[vdW-DF-cx] ScSb₃Se₄TeS (space group Pm): enthalpy of mixing ΔH_mix from the Pm end members ScSb₃Se₄Te₂ and ScSb₃Se₄S₂ = 20.51 meV atom⁻¹